We ran rev-vdW-DF2 on the band of the wag of CH2 bonded to C and Mo (mixed with the rock of CH3 bonded to C; one mode per cell) at the reacting site after the step O-MoCl4* + BEt3 → O-MoEtCl3* + BEt2Cl (earlier: MoCl5 binds at O-H and loses Cl as HCl) on alpha-cristobalite SiO2 (101) surface carrying 4.9 × 10¹⁴ single silanols/cm² (simulation cell of 1.6 nm²) (remark: not checked against measurements; the product may have lower forms) and found that its I_IR per cell (E ⊥ surface) is 0.6 km/mol.